La3Mg3PtIn2 [P-62m] by r2SCAN => enthalpy of formation -0.65 eV atom⁻¹
LiCa<sub>4</sub>B<sub>3</sub>N<sub>6</sub> [No. 229] by r2SCAN => highest-frequency N NQR line 0.504 MHz
Ti<sub>2</sub>CBi [No. 166] by r2SCAN => total spin moment M<sub>spin</sub> with spin–orbit coupling (SOC) 0.31 μB per formula unit
BaPd<sub>3</sub>Sn<sub>2</sub> [No. 183] by r2SCAN => occupation n_5p per Sn atom 2.9, Sn 5p-band center vs. E<sub>F</sub> (occupied states) -3.38 eV